Calculated properties

r2SCAN on r2SCAN+rVV10 geometries gives a C atom (bonded to 3 H and N; one of 4 alike) of intact adsorbed SiH2(NMe2)2 on Ir(111)-(2×2)-O (θ = 1/4, fcc sites) (at a coverage of 0.98/nm²) (remark: at best metastable, as a reacted form is lower) a C Bader charge (ground state) of 0.37 e, a Bader charge of C with the core hole (hole charge included) of -0.77 e, a screening electrons gained by the adsorbate with the core hole (Bader count, which overstates charge transfer) of 0.34 and a highest minus lowest initial-state C 1s core-level shift (CLS) among like atoms of 0.14 eV. r2SCAN on r2SCAN+rVV10 geometries gives a C atom (bonded to H, N and 2 C; one of 2 alike) of intact adsorbed SiH3(NiPr2) on bare W(110) (coverage 0.88 per nm²) (remark: partly dissociated, with a bond stretched by over 18%; at best metastable, as a reacted form is lower) a C Bader charge (ground state) of 0.42 e and a highest minus lowest initial-state C 1s core-level shift (CLS) among like atoms of 0.06 eV. r2SCAN on r2SCAN+rVV10 geometries predicts that a C atom (in C2H5; bonded to 3 H and C) of the adsorbed product of the step ZnEt* → Zn* + Et* (earlier: ZnEt2 dissociates at its bond to Et) on clean m-ZrO2(-111) (at a coverage of 0.75/nm²) (remark: the product may have lower forms) has a C Bader charge (ground state) of -0.02 e, a Bader charge of C with the core hole (hole charge included) of -1.08 e and a screening electrons gained by the adsorbate with the core hole (Bader count, which overstates charge transfer) of 0.20. r2SCAN on r2SCAN+rVV10 geometries predicts that a C atom (bonded to H, 2 C and Co; one of 5 alike) of intact adsorbed CoCp(CO)2 on pristine β-Si3N4(0001) (at a coverage of 0.67/nm²) (remark: the surface is metastable, as it has a lower form) has a C Bader charge (ground state) of -0.14 e, a Bader charge of C with the core hole (hole charge included) of -1.22 e, a screening electrons gained by the adsorbate with the core hole (Bader count, which overstates charge transfer) of 0.38 and a highest minus lowest initial-state C 1s core-level shift (CLS) among like atoms of 0.34 eV. r2SCAN on r2SCAN+rVV10 geometries predicts that a C atom (bonded to H, C and N; one of 2 alike) of intact adsorbed 1,3-dimethylimidazol-2-ylidene on surface-hydroxylated anatase TiO2(001) (4.7 OH_t/nm²) (at a coverage of 0.78/nm²) (remark: the real surface's full reconstruction is left out; at best metastable, as a reacted form is lower) has a C Bader charge (ground state) of 0.40 e, a Bader charge of C with the core hole (hole charge included) of -0.77 e and a screening electrons gained by the adsorbate with the core hole (Bader count, which overstates charge transfer) of 0.16. r2SCAN on r2SCAN+rVV10 geometries predicts that a C atom (in C12H9Co2O6; bonded to C and 2 Co, and to 2 Ru of the surface) of reacted dicobalt hexacarbonyl tert-butylacetylene (split into C12H9Co2O6 (on O and Ru) and H (on Ru)) on Ru(0001)-(2×2) with 0.25 ML of O in hcp sites (at a coverage of 0.57/nm²) (remark: other products may be lower) has a C Bader charge (ground state) of -0.58 e, a Bader charge of C with the core hole (hole charge included) of -1.20 e and a screening electrons gained by the adsorbate with the core hole (Bader count, which overstates charge transfer) of 1.04. r2SCAN on r2SCAN+rVV10 geometries gives a C atom (in C12H30HfN3; bonded to 3 H and C; one of 6 alike) of reacted Hf(NEt2)4 (split into C12H30HfN3 (on O) and C4H10N (on Mo)) on Mo(110) surface with a 1/2 ML (2×1) oxygen overlayer in threefold sites (at a coverage of 0.55/nm²) (remark: other products may be lower) a C Bader charge (ground state) of 0.07 e, a Bader charge of C with the core hole (hole charge included) of -1.09 e, a screening electrons gained by the adsorbate with the core hole (Bader count, which overstates charge transfer) of 0.36 and a highest minus lowest initial-state C 1s core-level shift (CLS) among like atoms of 0.66 eV. r2SCAN on r2SCAN+rVV10 geometries gives a C atom (in C4H10Ga; bonded to 3 H and C; one of 2 alike) of reacted GaEt3 (split into C4H10Ga (on Ge) and C2H5 (on Si)) on buckled-dimer Si0.5Ge0.5(100)p(2×2) surface without adsorbates (at a coverage of 0.82/nm²) (remark: one random arrangement of the alloy; other products may be lower) a C Bader charge (ground state) of 0.07 e, a Bader charge of C with the core hole (hole charge included) of -1.11 e and a screening electrons gained by the adsorbate with the core hole (Bader count, which overstates charge transfer) of 0.18. r2SCAN on r2SCAN+rVV10 geometries predicts that a C atom (in C4H10GaO3; bonded to 2 H, C and Ga) of the adsorbed product of the step O-GaEt2* + O3 → O-GaEt(OOOEt)* (earlier: GaEt3 binds at O-H and loses Et as C2H6) on α-cristobalite SiO2(101) with 4.9 Q³ silanols/nm² (at a coverage of 0.61/nm²) (remark: the product may have lower forms) has a C Bader charge (ground state) of -0.34 e, a Bader charge of C with the core hole (hole charge included) of -1.17 e and a screening electrons gained by the adsorbate with the core hole (Bader count, which overstates charge transfer) of 0.14. r2SCAN on r2SCAN+rVV10 geometries predicts that a C atom (bonded to 2 O and C) of intact adsorbed acetic acid on Al2O3 (amorphous, bare surface) (at a coverage of 0.90/nm²) (remark: one small patch, and a learned potential made the glass; at best metastable, as a reacted form is lower) has a C Bader charge (ground state) of 1.56 e. r2SCAN on r2SCAN+rVV10 geometries predicts that a C atom (bonded to 3 H and N; one of 4 alike) of intact adsorbed Hf(NEtMe)4 on clean, distorted cubic TaN(100) surface (at a coverage of 0.65/nm²) (remark: the thin slab distorts; the surface is metastable, as it has a lower form) has a C Bader charge (ground state) of 0.29 e and a highest minus lowest initial-state C 1s core-level shift (CLS) among like atoms of 0.36 eV. r2SCAN on r2SCAN+rVV10 geometries gives a C atom (in C5H7O2; bonded to 3 H and C; one of 2 alike) of reacted acetylacetone (enol) (split into C5H7O2 (on Zn) and H (on O)) on pristine (10-10)-oriented slab of wurtzite-phase ZnO (at a coverage of 0.75/nm²) (remark: other products may be lower) a C Bader charge (ground state) of -0.03 e, a Bader charge of C with the core hole (hole charge included) of -1.13 e and a screening electrons gained by the adsorbate with the core hole (Bader count, which overstates charge transfer) of 0.14. r2SCAN on r2SCAN+rVV10 geometries predicts that a C atom (bonded to 3 F and C; one of 2 alike) of intact adsorbed hexafluoroacetylacetone (enol) on bare Ge(100) p(2×2) surface with tilted dimers (at a coverage of 0.78/nm²) (remark: less sure, as electrons probably drifted into a level that the hole pulls down) has a Bader charge of C with the core hole (hole charge included) of 0.83 e and a screening electrons gained by the adsorbate with the core hole (Bader count, which overstates charge transfer) of 0.27. r2SCAN on r2SCAN+rVV10 geometries gives a C atom (bonded to O and Mo; one of 2 alike) of intact adsorbed Mo(CO)6 on clean Ta(110) (at a coverage of 0.81/nm²) a C Bader charge (ground state) of 0.88 e, a Bader charge of C with the core hole (hole charge included) of 0.26 e and a screening electrons gained by the adsorbate with the core hole (Bader count, which overstates charge transfer) of 0.92. r2SCAN on r2SCAN+rVV10 geometries predicts that a C atom (in C3H9Si; bonded to 3 H and Si; one of 3 alike) of the adsorbed product of the step SiHMe3 → SiMe3* + H* on clean Al(111) (at a coverage of 0.91/nm²) (remark: the product may have lower forms) has a C Bader charge (ground state) of -0.75 e, a Bader charge of C with the core hole (hole charge included) of -1.40 e and a screening electrons gained by the adsorbate with the core hole (Bader count, which overstates charge transfer) of 0.45. DFT (r2SCAN) gives the C–S complex (C_O–S_O) in monoclinic hafnium oxide (space group P21/c) (charge +2, on the O site with 3 Hf at 2.04 to 2.14 Å, atom: C with 1 O at 1.53 Å, 1 S at 1.84 Å and 2 Hf at 2.16 to 2.30 Å, part of the defect) a net Bader charge on C in the ground state of -0.43 e. DFT (r2SCAN) gives C at a vacancy trap on the N sublattice of molybdenum mononitride (MoN) (space group Pnma) (carbon with 6 Mo in its first coordination shell) a QTAIM atomic charge q(C) of -1.37 e and a C Bader volume of 9.2 Å^3. r2SCAN on r2SCAN+rVV10 geometries gives a C atom (in C9H17N2Zr; bonded to 3 H and N; one of 4 alike) of reacted ZrCp(NMe2)3 (split into C9H17N2Zr (on Al and N) and C2H6N (on Al)) on bare AlN(10-10) surface (at a coverage of 0.59/nm²) (remark: other products may be lower) a C Bader charge (ground state) of 0.27 e, a Bader charge of C with the core hole (hole charge included) of -0.79 e, a screening electrons gained by the adsorbate with the core hole (Bader count, which overstates charge transfer) of 0.19 and a highest minus lowest initial-state C 1s core-level shift (CLS) among like atoms of 0.47 eV. DFT (r2SCAN) predicts that C migration by the interstitial mechanism in Re (space group P63/mmc) (at the highest saddle for diffusion in three dimensions, C next to 4 Re) has a QTAIM atomic charge q(C) of -1.04 e and a C Bader volume of 7.7 Å^3. r2SCAN on r2SCAN+rVV10 geometries predicts that a C atom (in C8H23HfN4; bonded to 2 H and N, and to C of the surface) of reacted Hf(NMe2)4 (split into C8H23HfN4 (on C) and H (on C)) on bare diamond(100), with symmetric dimers (2×1) (coverage 0.99 per nm²) (remark: other products may be lower) has a C Bader charge (ground state) of 0.25 e, a Bader charge of C with the core hole (hole charge included) of -0.77 e and a screening electrons gained by the adsorbate with the core hole (Bader count, which overstates charge transfer) of 0.66. r2SCAN on r2SCAN+rVV10 geometries predicts that a C atom (bonded to 3 H and O) of intact adsorbed OCH3 on clean Cu(111) (at a coverage of 1.14/nm²) has a C Bader charge (ground state) of 0.46 e, a Bader charge of C with the core hole (hole charge included) of -0.58 e and a screening electrons gained by the adsorbate with the core hole (Bader count, which overstates charge transfer) of 0.40. r2SCAN on r2SCAN+rVV10 geometries gives a C atom (bonded to 3 H and C; C-C 1.51 Å) of intact adsorbed iPrOH on bare (111) surface of cubic bixbyite In2O3 (at a coverage of 0.56/nm²) a C Bader charge (ground state) of -0.02 e, a Bader charge of C with the core hole (hole charge included) of -1.11 e and a screening electrons gained by the adsorbate with the core hole (Bader count, which overstates charge transfer) of 0.12. r2SCAN on r2SCAN+rVV10 geometries gives a C atom (in CH2; bonded to 2 H, and to 2 Si of the surface) of reacted CH2 (inserted into a surface Si-Si bond) on dimerized Si(100) (2×1) with a monolayer of Cl, one on each dimer atom (at a coverage of 0.85/nm²) (remark: other products may be lower) a C Bader charge (ground state) of -1.33 e, a Bader charge of C with the core hole (hole charge included) of -1.69 e and a screening electrons gained by the adsorbate with the core hole (Bader count, which overstates charge transfer) of 0.47. DFT (r2SCAN) gives the C–vacancy complex (C_As–Va_As) in zinc-blende aluminum arsenide (space group F-43m) (charge 0, atom: C with 4 Al at 1.95 to 2.04 Å, part of the defect) a net Bader charge on C in the ground state of -2.80 e.